At the r²SCAN+rVV10//rev-vdW-DF2 level, SiH2Cl2* on Si-terminated tetragonal WSi2(112) precovered with 14.5 Si*/nm² (1.24 nm² surface supercell) (remark: the same calculation in rev-vdW-DF2 missed its lab check on clean surfaces; the surface itself rearranges; the layer rearranges into a lower form than its reference; an adsorbed state may be short-lived; the search may have missed a lower arrangement of the layer) shows a surface binding energy of the adsorbate, E_b (negative if bound) of -0.61 eV and a ΔΔE_ads vs. clean surface (positive = weaker binding) of -0.22 eV. At the rev-vdW-DF2 level, RuCl2(CO)3 adsorbed on Al-terminated RuAl(100) precovered with 14.9 Al per nm² (1.07 nm² cell) (remark: this method missed its lab check on clean surfaces; it may split as it lands; the layer is metastable) shows a surface binding energy of the adsorbate, E_b (negative if bound) of -4.42 eV. According to r²SCAN+rVV10, SiH3(NiPr2) on the fully Si–H terminated Si(110) surface (molecular adsorbate, areal density 0.80 nm⁻²) (remark: not checked against measurements) has an adsorption energy, negative when adsorption is favourable of -0.44 eV. At the RPBE-D3//r²SCAN+rVV10 level, trisilylamine adsorbed on fluorinated anatase TiO2(101), with 5.2 terminal F and 5.2 bridging F per nm² (molecular adsorbate, areal density 0.86 nm⁻²) (remark: not checked against measurements; the gap nearly closes, so it's sensitive to the cell and method; at best metastable, as a reacted form is lower in r2SCAN+rVV10) shows an adsorption energy, negative when adsorption is favourable of -0.43 eV. According to r²SCAN+rVV10//rev-vdW-DF2, TaF5 adsorbed on Al-terminated Al3Ta(110) precovered with 15.1 F per nm² (1.4 nm² surface supercell) (remark: the same calculation in rev-vdW-DF2 missed its lab check on clean surfaces; the surface itself rearranges; the layer rearranges into a lower form than its reference; an adsorbed state may be short-lived; the layer has a lower arrangement that the search missed; the search may have missed a lower arrangement of the layer; may include a further rebuilding of the surface) has a surface binding energy of the adsorbate, E_b (negative if bound) of -0.37 eV. According to optB88-vdW//rev-vdW-DF2, MoOBr adsorbed on Si-terminated Mo3Si(110) precovered with 11.8 O per nm² (1.35 nm² surface supercell) (remark: the same calculation in rev-vdW-DF2 missed its lab check on clean surfaces; the surface itself rearranges; the layer rearranges into a higher form than its reference, and a lower one may exist; the layer has a lower arrangement that the search missed) has a surface binding energy of the adsorbate, E_b (negative if bound) of -4.66 eV and a ΔΔE_ads vs. clean surface (positive = weaker binding) of 0.51 eV. According to RPBE//rev-vdW-DF2, NH3* on F-precovered Ir(211), 14.6 F nm⁻² (1.09 nm² surface supercell) (remark: the same calculation in rev-vdW-DF2 missed its lab check on clean surfaces; the layer has a lower arrangement that the search missed) has a surface binding energy of the adsorbate, E_b (negative if bound) of -2.17 eV. At the RPBE//rev-vdW-DF2 level, Ru(PF3)5* on H-precovered Ru(0001), 7.5 H nm⁻² (1.59 nm² surface supercell) (remark: the same calculation in rev-vdW-DF2 missed its lab check on clean surfaces) shows a surface binding energy of the adsorbate, E_b (negative if bound) of 0.33 eV and a ΔΔE_ads vs. clean surface (positive = weaker binding) of -0.09 eV.